Calculated properties

hydroxylated (001) face of monoclinic-phase HfO2 bearing 7.6 bridging OH groups per square nanometer, F atom (bonded to Mo; F-Mo 1.84 Å; one of 2 alike) of intact adsorbed MoF6, coverage 0.95 per nm² | HSE06 ΔSCF on r2SCAN+rVV10 geometries (remark: not checked against measurements; at best metastable, as a reacted form is lower; less sure, as electrons probably drifted into a level that the hole pulls down) | F 1s XPS chemical shift referenced to the F atom bonded to Mo in the free MoF6 molecule -2.87 eV
Si(100)-(2×1) with two F atoms per dimer, one at each end, F atom (in C4F5; bonded to C; F-C 1.35 Å) of reacted hexafluorobutadiene (split into C4F5 (on Si) and F (on Si)), coverage 0.85 per nm² | HSE06 ΔSCF on r2SCAN+rVV10 geometries (remark: not checked against measurements; other products may be lower) | F 1s chemical shift referenced to F bonded to C in gas-phase C4F6 (F–C 1.35 Å) -0.91 eV
AlN(0001) with 75% NH2 and 25% NH3 on the top-layer Al sites, F atom (in HF; bonded to H; accepting 2 H bonds from N, donating an H bond to N) of reacted ClF3 (split into ClF2 (with no bond to the surface) and F (on H)), coverage 1.00 per nm² | HSE06 ΔSCF on r2SCAN+rVV10 geometries (remark: not checked against measurements; the slab has an unscreened polarization field; other products may be lower) | core-level F 1s binding-energy shift relative to F bonded to Cl in gaseous ClF3, a mean over 3 such atoms -5.77 eV
hydroxylated (-111) face of monoclinic-phase ZrO2 bearing 4.5 bridging OH groups per square nanometer, F atom (bonded to Si, and to Zr of the surface; one of 2 alike) of intact adsorbed SiF4, coverage 0.75 per nm² | r2SCAN ΔSCF on r2SCAN+rVV10 geometries (remark: not checked against measurements; a bond of the surface opens) | F 1s XPS chemical shift referenced to the F atom bonded to Si in the free SiF4 molecule -4.41 eV | initial-state component of the F 1s binding energy shift with respect to F bound to Si in gaseous SiF4 -2.13 eV | electronic relaxation part of the fluorine 1s XPS shift, referenced to F attached to Si in SiF4 vapour -2.28 eV
bare wurtzite ZnO(10-10), F atom (bonded to 2 Zn of the surface) of reacted ClF3 (split into ClF2 (on O and Zn) and F (on Zn)), coverage 0.75 per nm² | r2SCAN ΔSCF on r2SCAN+rVV10 geometries (remark: not checked against measurements; other products may be lower) | core-level F 1s binding-energy shift relative to F bonded to Cl in gaseous ClF3, a mean over 3 such atoms -4.30 eV | initial-state F 1s core-level shift vs. F bonded to Cl in gas-phase ClF3, averaged over 3 such atoms -3.01 eV | final-state part of the F 1s XPS binding-energy shift relative to F bonded to Cl in isolated ClF3, mean over 3 such atoms -1.29 eV
bare bixbyite Y2O3(111), F atom (in C5HF6O2; bonded to C; one of 5 alike) of reacted hexafluoroacetylacetone (enol) (split into C5HF6O2 (on Y) and H (on O)), coverage 0.52 per nm² | PBEsol ΔSCF on r2SCAN+rVV10 geometries (remark: not checked against measurements; other products may be lower) | core-level F 1s binding-energy shift (relative to F bonded to C in gaseous Hhfac, a weighted mean over 6 such atoms) -0.40 eV
clean hexagonal La2O3(0001), F atom (bonded to 4 La of the surface) of reacted MoF6 (split into F5MoO (with O from the slab, on La) and F (on La)), coverage 0.83 per nm² | r2SCAN ΔSCF on r2SCAN+rVV10 geometries (remark: not checked against measurements; other products may be lower; a little less sure, as it converged slowly) | F 1s XPS chemical shift referenced to the F atom bonded to Mo in the free MoF6 molecule -3.95 eV | electronic relaxation part of the fluorine 1s XPS shift, referenced to F attached to Mo in MoF6 vapour -1.20 eV